DFT results

According to PBEsol, a (11-20)-oriented surface of AgAl (R-3m) (8.9 Å thick film) has a calculated band-gap energy of 0.00 eV.